First-principles data

[HSE12] V2Ta3 [Fmmm]: density of states within about 0.4 eV of the Fermi energy = 1.092 states/eV per atom
[PBEsol] AgSe [C2/m]: density of states within about 0.4 eV of the Fermi energy = 0.429 states/eV per atom
[HSE06] Sn3Si4C3 [Cm]: density of states within about 0.4 eV of the Fermi energy = 0.137 states/eV per atom
[HSE03] AuBaO2 [C2/m] (remark: doubtful: this method may have relaxed the cell to another structure than the given one): density of states within about 0.4 eV of the Fermi energy = 0.863 states/eV per atom
[r2SCAN] Cr3Si-type RhNb3: density of states within about 0.4 eV of the Fermi energy = 0.820 states/eV per atom, Hill-averaged shear modulus G_H = 93.67 GPa, aggregate Young's modulus Y (VRH) = 245.3 GPa, elastic constant C11 = 400.6 GPa, elastic constant C12 = 121.5 GPa, elastic constant C44 = 71.35 GPa
[LDA] In4Mn [Im-3m]: density of states within about 0.4 eV of the Fermi energy = 0.455 states/eV per atom, largest on-site spin moment = 1.908 Bohr magnetons
[r2SCAN] Sn2CdTe2Se [C2]: density of states within about 0.4 eV of the Fermi energy = 0.140 states/eV per atom
[r2SCAN+D3(BJ)-ATM+SOC] Pd4NbTa3 [I4/mmm]: density of states within about 0.4 eV of the Fermi energy = 0.684 states/eV per atom, energy of mixing ΔE_mix (reference states: NbPd and TaPd, both in space group P4/mmm) = -1.662 meV per atom